DFT results

DFT-HSE06 gives Sb on Si's site next to interstitial Si in diamond cubic Si (Fd-3m) (charge 0, spin 1/2, about Cs symmetry, nucleus: Si with 4 Si at 2.30 to 2.36 Å, 3.69 Å from the atom with the most spin, mean of 2 alike) (remark: the isotropic part lacks core polarization) a ²⁹Si HFC Axx (principal value of smallest magnitude) of -32.2 MHz, an intermediate-magnitude principal value of the ²⁹Si hyperfine tensor of -32.9 MHz and a ²⁹Si A-tensor eigenvalue of greatest magnitude of -38.6 MHz.
DFT-HSE06 gives the P–vacancy complex (PC–VC) in 4H-carborundum (4H polytype, charge 0, spin 1/2, on the hexagonal site of C and the quasi-cubic site of C, about Cs symmetry, nucleus: Si with 3 C at 1.90 to 1.92 Å, with the most spin, mean of 2 alike) (remark: this charge is never the stable one; the isotropic part lacks core polarization) a ²⁹Si HFC Axx (principal value of smallest magnitude) of -238 MHz, an intermediate-magnitude principal value of the ²⁹Si hyperfine tensor of -243 MHz and a ²⁹Si A-tensor eigenvalue of greatest magnitude of -326 MHz.